| Formula | Space group | Method | Formation energy [eV per atom] | experiment |
|---|---|---|---|---|
| orthorhombic Zn3O2Se | Pca2_1 | r2SCAN+rVV10 | -1.29 | - |
| orthorhombic BaSrY2S5 | Pnma | r²SCAN | -2.43 | - |
| trigonal Zn2GaSbSe2 | P-3m1 | r2SCAN+D4 | -0.41 | - |
| monoclinic CoNiPd2 | P2/m | r²SCAN | 0.02 | - |
| triclinic ScHf(CN2)2N | P-1 | HSE06+D3 | -0.96 | - |
| HoOCl | P4/nmm | r2SCAN+rVV10 | -3.56 | formation enthalpy = -991 kJ/mol (298 K) |
| monoclinic Au2TaF3 | C2/m | r²SCAN | -1.96 | - |
| tetragonal Cu3Ge2Sb5 | I-4m2 | r2SCAN+rVV10 | 0.17 | - |
| hexagonal thulium monotelluride | P-6m2 | r²SCAN | -1.43 | - |
| cubic beryllium fluoride | Ia-3d | r2SCAN0 | -3.51 | BeF2 (phase not stated): formation enthalpy = -241.2 kcal/mol, or -3.486 eV/atom (298 K) |
| trigonal magnesium tellurite | P-31c | r2SCAN+rVV10 | -1.94 | - |
| 2H-aluminum nitride | - | HSE | -1.51 | formation enthalpy = -318 kJ/mol, or -1.65 eV/atom (hexagonal, 298.15 K) |
| monoclinic Cu5Si2 | P2_1/m | r²SCAN | -0.02 | - |
| orthorhombic LaAlSiS5 | Fmmm | r2SCAN+rVV10 | -1.40 | - |
| Nb3S4 | C2/m | r2SCAN+rVV10 | -1.27 | - |
| monoclinic Y2CuO4 | P2_1/c | HSE | -2.83 | - |
| rhombohedral Au2Ir2Te5 | R-3m | r2SCAN+rVV10 | -0.10 | - |
| trigonal CdSb4Te4 | P-3m1 | r2SCAN+rVV10 | -0.15 | - |
| monoclinic BaTiAs2 | C2/c | r²SCAN | -1.07 | - |
| rhombohedral strontium subnitride | R-3m | r2SCAN+rVV10 | -0.72 | - |
| orthorhombic Ba3RuP3 | Cmce | r²SCAN | -0.99 | - |
| triclinic AlTiS3 | P-1 | r2SCAN+rVV10 | -1.38 | - |
| YNi4PSe4 | R-3m | r2SCAN+rVV10 | -0.71 | - |
| Ca3Co3Fe2O12 | Ia-3d | r2SCAN+U | -1.82 | - |